According to r²SCAN+rVV10, the reaction SiH3CH3(g) → SiH2CH3* + H* (dissociative adsorption) at two neighbouring rebonded atoms at a step's foot (bare Si and bare Si) on clean Si(001)-2×1 with rebonded SB steps (4.73 nm² cell) (remark: not checked against measurements; other bonds change too; the steps were kept buckled, though a level form with spins is lower in some methods) has a ΔE_ads before reaction (negative if bound) of -0.69 eV.
At the HSE06-D3(BJ)//r²SCAN+rVV10 with a ωB97M-V cluster correction level, the etch step (*Si)GeCl3 + HCl(g) → *SiH + GeCl4(g) (HCl breaking the last Ge-Si back bond; once the site has reacted with 2 Cl2) on Cl-terminated Si₀.₅Ge₀.₅(100)-(2×1) surface with one Cl per dimer atom (1.22 nm² cell, Ge site starting with 2.17, 2.17 and 2.17 Å bonds to Cl and one 2.52 Å bond to Si) (remark: not checked against measurements; includes the strain of a crowded layer; one random arrangement of the alloy) shows an adsorption energy of the reactant in the initial state, negative when bound of -0.20 eV, a ΔE (separated reactants → separated products) of -1.83 eV, an energy of reaction from the isolated reactants to the adsorbed products, without desorption of -2.21 eV and an energy of the desorbed gaseous product relative to its adsorbed state of 0.38 eV.
According to HSE06-D3(BJ)//r²SCAN+rVV10 with a CCSD(T) cluster correction, the etch step (*O)2SiF2 + CH3F(g) → (*O)SiF3 + *OCH3 (CH3F breaking the Si-O back bond; once the site has reacted with 1 HF) on α-cristobalite SiO₂(101) with a surface F concentration of 4.9 × 10¹⁴ atoms/cm² (computational cell spanning 1.63 nm² in the surface plane) (remark: not checked against measurements) has an energy of adsorption before reaction (negative = favourable) of -0.24 eV and a product energy minus the sum of the isolated reactant energies of -0.29 eV.
According to ωB97M-V//r²SCAN+rVV10, the reaction O-In(acac)2* + H2O → O-In(OH)(acac)* + Hacac (co-reactant's ligand exchange; following O-H* + In(acac)3 → O-In(acac)2* + Hacac; the grafted In is bonded to two O of the surface) on amorphous InGaZnO4 with 6.9 OH per nm² (1.16 nm² cell) (remark: not checked against measurements; one patch of a glass that a learned potential made) has a ΔE_ads before reaction (negative if bound) of -0.92 eV, an energy of the separated products relative to the separated reactants of 1.33 eV, an energy of reaction from isolated reactants to isolated products, at the best site identified of 1.05 eV, an energy of reaction from isolated reactants to adsorbed products, before any product desorbs of 0.06 eV and an energy needed to release the adsorbed product into the gas phase of 1.27 eV.
At the rev-vdW-DF2//r²SCAN+rVV10 level, the etch step (*Ge)2GeF2 + HF(g) → (*Ge)GeF3 + *GeH (HF breaking the Ge-Ge back bond; once the site has reacted with 1 F2) on F-Ge(111) surface with each top Ge atom singly terminated (computational cell spanning 1.25 nm² in the surface plane) (remark: not checked against measurements; an adsorbed atom starts beneath the surface) shows an energy of adsorption before reaction (negative = favourable) of -0.30 eV.
According to RPBE//r²SCAN+rVV10, the etch step CH3Cl(g) → CH3 (on 1 Pt) + Cl (on 3 Pt) (CH3Cl breaking its C-Cl bond) on clean (111) surface of platinum (simulation cell with a 1.07 nm² cross-section parallel to the surface) (remark: not checked against measurements; its electronic state is in doubt) has an adsorption energy of the reactant in the initial state, negative when bound of 0.21 eV and a reaction energy with the separated reactants as the zero of energy of -0.20 eV.
At the ωB97M-V//r²SCAN+rVV10 level, the reaction In(CH3)3(g) + H* → In(CH3)2* + CH4(g) (exchange with a surface group; the molecule's C atom bonds to the surface group's H atom, and the rest of the molecule stays on the surface) at a surface N atom on H-terminated AlN(0001̄) (0.75 ML H coverage, 1.00 nm² surface cell) (remark: not checked against measurements) shows a ΔE_ads before reaction (negative if bound) of -1.83 eV, an energy of the separated products relative to the separated reactants of -1.32 eV, an energy of reaction from isolated reactants to adsorbed products, before any product desorbs of -1.54 eV and an energy needed to release the adsorbed product into the gas phase of 0.22 eV.
At the ωB97M-V//r²SCAN+rVV10 level, the reaction B(CH3)3(g) → B(CH3)2* + CH3* (dissociative adsorption; B(CH3)2 goes to the C atom and CH3 to the Si atom) at an atom of a step's edge and a top atom bonded to it (bare Si and bare C) on 4H-SiC(0001̄) with bilayer-height steps and H termination away from the reaction site (cell cross-section 2.62 nm² parallel to the surface) (remark: not checked against measurements) shows a ΔE_ads before reaction (negative if bound) of -1.07 eV and a reaction energy with the separated reactants as the zero of energy, to the product of -3.07 eV.
At the RPBE//r²SCAN+rVV10 level, the etch step *AlCl + HCl(g) → *AlCl-Cl + H (on 1 O) (HCl splitting its H-Cl bond; once the site has reacted with 1 HCl) on clean (0001) facet of α-Al₂O₃ (simulation cell with a 1.37 nm² cross-section parallel to the surface) (remark: not checked against measurements) shows an adsorption energy of the reactant in the initial state, negative when bound of -0.46 eV and a reaction energy with the separated reactants as the zero of energy of 0.22 eV.
According to ωB97M-V//r²SCAN+rVV10, the ligand transfer F* + HI → I* + HF, which hands I to a top Zn atom (originally bonded to 4 F and 1 O) on fluorinated wz-ZnO(101̄0), 11.9 F nm⁻² (simulation cell with a 1.34 nm² cross-section parallel to the surface) (remark: not checked against measurements; the surface is metastable, as it has a lower form) has an adsorption energy of the reactant in the initial state, negative when bound of -0.36 eV, a ΔE (separated reactants → separated products) of -0.78 eV, an energy of reaction from the isolated reactants to the adsorbed products, without desorption of -0.98 eV and an energy of the desorbed gaseous product relative to its adsorbed state of 0.20 eV.
According to RPBE//r²SCAN+rVV10, the reaction N-SiH2(NEt2)* + NH2 → N-SiH(NEt2)* + NH3 (hydrogen abstraction by a radical; following N-H* + SiH2(NEt2)2 → N-SiH2(NEt2)* + HNEt2; the grafted Si is bonded to one NH of the surface) on β-Si3N4(0001) with 6.0 NH2 and 6.0 NH per nm² (1.50 nm² cell) (remark: not checked against measurements; no other adsorption site was searched) has a pre-reaction adsorption energy (negative = energetically favorable) of -0.07 eV.
According to r²SCAN+rVV10, the reaction O-H* + Ti(OiPr)4 → O-Ti(OiPr)3* + iPrOH (first ligand exchange) on hydroxylated monoclinic HfO2(-111), with 2.3 terminal OH and 2.3 bridging OH per nm² (1.31 nm² cell) (remark: not checked against measurements) has a ΔE_ads before reaction (negative if bound) of -3.39 eV, an energy of the separated products relative to the separated reactants of -3.05 eV and an energy of reaction from isolated reactants to adsorbed products, before any product desorbs of -2.79 eV.
According to ωB97M-V//r²SCAN+rVV10, the reaction OH* + CF3COOH → O2CCF3* + H2O (surface group's replacement) on hydroxylated rutile SnO₂(110) (4.7 terminal OH nm⁻², 4.7 bridging OH nm⁻²) (cell cross-section 1.29 nm² parallel to the surface) (remark: not checked against measurements; sensitive to the slab's thickness) has a ΔE_ads before reaction (negative if bound) of -0.82 eV, an energy of the separated products relative to the separated reactants of -0.19 eV, an energy of reaction from isolated reactants to isolated products, at the best site identified of -0.43 eV, an energy of reaction from isolated reactants to adsorbed products, before any product desorbs of -0.83 eV and an energy needed to release the adsorbed product into the gas phase of 0.65 eV.
At the ωB97M-V//r²SCAN+rVV10 level, the reaction SiH4(g) → SiH3* + H* (dissociative adsorption; SiH3 goes to the P atom and H to the In atom) at the two atoms of one dimer (bare In and bare P) on bare InP (001) slab with a mixed-dimer 2×4 reconstruction (cell cross-section 2.77 nm² parallel to the surface) (remark: not checked against measurements) shows a ΔE_ads before reaction (negative if bound) of -0.23 eV and a reaction energy with the separated reactants as the zero of energy, to the product of -0.76 eV.
At the rev-vdW-DF2//r²SCAN+rVV10 level, the reaction SiH4(g) → SiH3* + H* (dissociative adsorption) at the two atoms of one dimer (bare Ge and bare Ge) on clean 2×1 surface of pseudomorphic Si₀.₇₅Ge₀.₂₅(001) with the Si in-plane lattice parameter (in-plane strain −1.0%) (cell cross-section 2.36 nm² parallel to the surface) (remark: not checked against measurements; one random arrangement of the alloy) shows a ΔE_ads before reaction (negative if bound) of -0.33 eV and a reaction energy with the separated reactants as the zero of energy, to the product of -1.26 eV.